Simulation summary

With r2SCAN+rVV10 with HSE06 band edges, we obtain for the point defect Nb_Ti in barium titanium sulfide (Ba3TiS5) [I4/mcm] (remark: further charges may be stable) a 0–0 transition energy for hole capture starting from charge state 0 of 1.55 eV, a structural relaxation energy after a defect of charge 0 captures a hole of 0.39 eV, an average phonon energy ⟨ħω⟩ for hole trapping at a defect of charge 0 of 38 meV, a S (Huang–Rhys, lower bound) for h⁺ capture at q = 0 of 10.1, a classical hole capture barrier from the configuration coordinate diagram (initial charge 0) of 0.88 eV and a luminescence peak if a centre of charge 0 captures a hole radiatively of 1.17 eV.
Calculations on V on Bi's site in Bi2Se2S [R3m] (site 3a at 0 0 0.2) with r2SCAN+rVV10 with HSE06 band edges yield a ZPL of the conduction-band-to-defect transition (initial charge state +1) of 0.64 eV, a Franck–Condon shift for electron capture at charge +1 of 0.30 eV, an average phonon energy ⟨ħω⟩ for electron trapping at a defect of charge +1 of 31 meV, a HR factor S, lower limit (e⁻ capture, charge state +1) of 9.6, a classical barrier height E_b for radiationless electron capture at defect charge +1 of 0.10 eV and a luminescence band maximum for radiative capture of an electron by the defect with charge +1 of 0.35 eV.